Cs$_{4}$Rb$_{2}$MgV$_{2}$PoO$_{8}$ (P$\bar{3}$m1) was studied in r2SCAN meta-GGA, where its rigidity modulus equals 11 GPa and its Young's modulus equals 29 GPa. Within r2SCAN meta-GGA, Ag$_{3}$AlF$_{6}$ (C2/m) is found to have a rigidity modulus of 15 GPa and a Young's modulus of 43 GPa. WMoGa$_{2}$B$_{2}$ (Pmmn) was studied in r2SCAN meta-GGA, where its rigidity modulus equals 137 GPa and its Young's modulus equals 345 GPa. Al$_{7}$CrO$_{12}$ (R$\bar{3}$) was studied in r2SCAN meta-GGA, where its rigidity modulus equals 157 GPa and its Young's modulus equals 391 GPa.